Crystal  Space group  System  Theory  Average lateral strain [%]
IrSr2H5  I4mm  +3.6% uniaxial strain along [001]  HSE06  -0.668